DFT results

| Formula | Space group | Case | Method | Remark | Result |
|---|---|---|---|---|---|
| γ-elemental iron | - | - | PBEsol+DMFT | - | largest long-lived d-shell local moment in the paramagnetic state 1.636 Bohr magnetons; highest instantaneous on-site magnetic moment of the d electrons 2.351 Bohr magnetons |
| MgY2Ag | - | (110) slab, about 10 Å thick, with Au for the outermost Ag | rev-vdW-DF2 | - | N(E) within ~0.2 eV of EF 1.044 states/eV per atom |
| Ti2V4W3(10-10) surface | P-3m1 | 11.3 Å film | HSEsol | - | N(E) within ~0.2 eV of EF 0.906 states/eV per atom |
| Ba2Ti5O9 | P4/mmm | substitutional lanthanum on the barium site (La_Ba), 1 in 4 | WC | - | N(E) within ~0.4 eV of EF 0.320 states/eV per atom |
| Ge9C | R3m | - | PET-OMAD-S (machine-learned potential) | without LO-TO splitting | highest-frequency Γ mode without LO–TO splitting 610 cm-1 |
| D019 trinickel aluminide | - | neutral aluminum-site vacancy (V_Al), 24-atom cell, Ni-rich | LDA | doubtful: it includes the strain energy of another functional's geometry | formation energy 2.5 eV |
| SrMg2Sn4 | P-1 | neutral magnesium-site vacancy (V_Mg), 28-atom cell | BLYP | - | N(E) within ~0.4 eV of EF 0.366 states/eV per atom |
| CdSn5Te2S4 | C2/m | - | SevenNet-l3i5 (machine-learned potential) | - | formation energy from the elements -0.4 eV per atom |